Calculated properties

r2SCAN+rVV10 run on ZnCd2Sn3O6 in No. 99 finished: mean atomic volume = 16.6 Å^3/atom
PET-OMAD-S (machine-learned potential) run on HfMo3N4 in C2/m, -1% uniaxial strain along [001] finished: mean atomic volume = 10.2 Å^3/atom
DFT-PBEsol run on dipotassium pentaselenide in No. 12 finished: mean atomic volume = 27.7 Å^3/atom
WC run on Pd2CuGa in No. 123 finished: mean atomic volume = 13.7 Å^3/atom